{"compound": "Ag3NbSe4", "space_group": "P-43m", "method": "r²SCAN", "density [g/cm³]": 5.09, "energy above competing phases [meV/atom]": -41, "cohesive energy [eV/atom]": 3.64}
{"compound": "AgCuAl₂S₄", "space_group": "I4̄", "method": "r2SCAN+rVV10", "bulk modulus [GPa]": 82}
{"compound": "BeSiO3", "space_group": "Ibam", "method": "PBE0", "net magnetic moment [μB per atom]": 0.0}
{"compound": "Ti₃N₂S₃", "space_group": "Cmcm", "method": "HSE", "formation energy [eV per atom]": -1.3}
{"compound": "Nd₂MgNi₂", "space_group": "P4/mbm", "method": "r²SCAN", "shear modulus [GPa]": 25, "Young's modulus [GPa]": 67}
{"compound": "W₁₂O₃₅S", "space_group": "P4mm", "method": "HSE", "net magnetic moment [μB per atom]": 0.0}
{"compound": "CuIr₂O₆", "space_group": "P321", "system": "(022̄1) slab", "method": "r²SCAN", "surface energy [J/m²]": 1.6}
{"compound": "Ti₈O₂N₃", "space_group": "C2/m", "system": "(201̄) slab", "method": "r²SCAN", "surface energy [J/m²]": 1.6}
{"compound": "RhCuZn₂Sb₂", "space_group": "I4̄2d", "system": "(211) slab", "method": "r2SCAN+rVV10", "surface energy [J/m²]": 1.1}
{"compound": "Au₅Zn", "space_group": "C2/m", "system": "pair: Au Zn", "method": "a learned potential", "cost of the cheapest exchange of two atoms by a learned potential, in cells that it relaxed and DFT didn't [eV]": -0.15, "height of the lowest other order in the smallest cells, or in any if it lies clearly below the crystal, by a learned potential, in cells that it relaxed and DFT didn't [meV per atom]": -1}
{"compound": "HoOCl", "space_group": "P4/nmm", "method": "HSE06 with spin-orbit coupling where it matters, over all directions", "remark": "without spin-orbit coupling", "mean electron effective mass [electron masses]": 0.48}
{"compound": "MgNi₄Sb₂", "space_group": "I4/mcm", "method": "r²SCAN", "density [g/cm³]": 7.75, "energy above competing phases [meV/atom]": 64, "cohesive energy [eV/atom]": 3.83, "states at Fermi level [per eV per atom]": 0.47}
{"compound": "Mg₃Sc(AsO₄)(SO₄)₃", "space_group": "P4̄m2", "system": "(110) slab", "method": "r²SCAN", "surface energy [J/m²]": 0.6}
{"compound": "Cs₁₃LiMgGe₁₆", "space_group": "P2₁/c", "system": "(100) slab", "method": "r²SCAN", "remark": "may be polar", "surface energy [J/m²]": 0.3}
{"compound": "Sc₂VRe₃", "space_group": "R3̄m", "system": "spin-restricted", "method": "r²SCAN", "density [g/cm³]": 11.46, "cohesive energy [eV/atom]": 6.24, "states at Fermi level [per eV per atom]": 0.635}
{"compound": "AgHgSI", "space_group": "P212121", "system": "interstitial H", "method": "the study of a defect (r2SCAN+rVV10, against HSE06's band edges)", "defect's formation energy in mid-gap, under the growth that favours it [eV]": 1.76, "formation energy of interstitial H⁺ at the valence-band top [eV]": 0.55}